α-cristobalite SiO2(101) at a single-silanol coverage of 4.9 groups/nm², etch step (*O)3Si(NH2) + H2O(g) → (*O)3Si(OH) + NH3(g) (H2O replacing NH2), computational cell spanning 1.63 nm² in the surface plane by HSE06-D3(BJ)//r2SCAN+rVV10 -> theoretical E_g of the thin slab before reaction, surface states included 6.96 eV, E_HOMO − E_vac of the slab before reaction -8.25 eV, energy of the lowest unoccupied state of the initial slab, referenced to vacuum -1.28 eV, theoretical gap between the highest occupied and lowest unoccupied levels of the thin slab, surface states included, after the step and loss of any gaseous product 7.56 eV, highest occupied energy level of the slab relative to vacuum after the reaction step and removal of any gaseous product -8.99 eV, lowest unoccupied energy level of the slab relative to vacuum after the reaction step and removal of any gaseous product -1.43 eV
gaseous Hf(OC6H5)Cp2Cl by ωB97X-D3(BJ) -> μ 3.82 D